DFT results

Compound; Symmetry; System; Method; Result
CNNbTa; P3m1; -; MACE-MPA-0 (machine-learned potential); "shear modulus (VRH average) 107.3 GPa; polycrystalline Young's modulus (Hill) 286.3 GPa; elastic stiffness coefficient c11 481.3 GPa; elastic stiffness coefficient c12 205.9 GPa; elastic stiffness coefficient c13 162.2 GPa; elastic stiffness coefficient c33 572.0 GPa"
AsMg2Na2Sb; Pccm; superlattice, 2/2 stacking; PET-MAD-S 1.6 (machine-learned potential); "shear modulus (VRH average) 17.56 GPa; polycrystalline Young's modulus (Hill) 44.09 GPa; Poisson's ratio (Hill) 0.256; vL (polycrystal) 4.068 km/s; transverse acoustic velocity vT in polycrystalline form 2.331 km/s; Debye temperature from elastic constants 263.9 K"